## Re2Al in I4/mmm
time-dependent r²SCAN results
main peak position of the TDDFT energy-loss function: 25.6 eV

## ThP$_{2}$ in No. 62
time-dependent LDA results
main peak position of the TDDFT energy-loss function: 18.2 eV

## MgSiS4 in C2/m
time-dependent LDA results
main peak position of the TDDFT energy-loss function: 18.4 eV

## LiGdCl$_{4}$ in No. 88
time-dependent LDA results
main peak position of the TDDFT energy-loss function: 20.6 eV

## Cs$_{2}$LiCrCl$_{6}$ in No. 225
time-dependent LDA results
main peak position of the TDDFT energy-loss function: 22.8 eV

## AlS$_{4}$ in No. 141
time-dependent LDA results
main peak position of the TDDFT energy-loss function: 19.4 eV

## AcAlS$_{3}$ in No. 194
time-dependent r²SCAN results
main peak position of the TDDFT energy-loss function: 24.7 eV

## Ta$_{2}$N in No. 162
time-dependent LDA results
main peak position of the TDDFT energy-loss function: 23.6 eV

## ULi2S3 in C2/m
time-dependent LDA results
main peak position of the TDDFT energy-loss function: 17.7 eV

## WRu$_{2}$B$_{5}$ in No. 187
time-dependent LDA results
main peak position of the TDDFT energy-loss function: 26.7 eV

## MgOsB$_{4}$ in No. 65
time-dependent LDA results
main peak position of the TDDFT energy-loss function: 22.5 eV

## W$_{2}$Re$_{5}$SiB$_{2}$ in No. 127
time-dependent r²SCAN results
main peak position of the TDDFT energy-loss function: 27.3 eV

## ReMnB$_{4}$ in No. 187
time-dependent LDA results
main peak position of the TDDFT energy-loss function: 26.9 eV

## alpha-MoB
time-dependent LDA results
main peak position of the TDDFT energy-loss function: 26.3 eV

## PbCl4 in P-43m
time-dependent LDA results
main peak position of the TDDFT energy-loss function: 19.9 eV

## TcIrPt in No. 63
time-dependent r²SCAN results
main peak position of the TDDFT energy-loss function: 31.8 eV

## TcIr$_{3}$PtBe$_{3}$ in No. 99
time-dependent r²SCAN results
main peak position of the TDDFT energy-loss function: 28.2 eV

## AgTlRb2Cl6 in Fm-3m
time-dependent LDA results
main peak position of the TDDFT energy-loss function: 22.8 eV

## K$_{7}$Li$_{4}$Ca$_{4}$Ag$_{4}$ in No. 139
time-dependent r²SCAN results
main peak position of the TDDFT energy-loss function: 4 eV

## VTcBC in No. 63
time-dependent LDA results
main peak position of the TDDFT energy-loss function: 27.0 eV

## MgBeAlCl$_{7}$ in No. 146
time-dependent LDA results
main peak position of the TDDFT energy-loss function: 19.4 eV

## ZrTi$_{3}$C$_{4}$ in No. 221
time-dependent r²SCAN results
main peak position of the TDDFT energy-loss function: 23.0 eV

## TcRu2B5 in P-6m2
time-dependent LDA results
main peak position of the TDDFT energy-loss function: 27.4 eV

## 3C-SiC in F-43m
time-dependent LDA results
main peak position of the TDDFT energy-loss function: 22.4 eV

## Eu$_{2}$H$_{3}$Cl in No. 164
time-dependent LDA results
main peak position of the TDDFT energy-loss function: 15.2 eV

## Ba$_{2}$OsH$_{6}$ in No. 225
time-dependent LDA results
main peak position of the TDDFT energy-loss function: 25.3 eV

## K2CrCl6 in I4/mmm
time-dependent LDA results
main peak position of the TDDFT energy-loss function: 23.5 eV

## LaRbS2 in R-3m
time-dependent LDA results
main peak position of the TDDFT energy-loss function: 25.1 eV

## LaPt$_{2}$B in No. 180
time-dependent LDA results
main peak position of the TDDFT energy-loss function: 29.5 eV

## Cs$_{2}$KAlBr$_{6}$ in No. 225
time-dependent LDA results
main peak position of the TDDFT energy-loss function: 20.4 eV

## Li$_{2}$Se in No. 62
time-dependent r²SCAN results
main peak position of the TDDFT energy-loss function: 16.0 eV

## CsBCl$_{4}$ in No. 141
time-dependent LDA results
main peak position of the TDDFT energy-loss function: 21.8 eV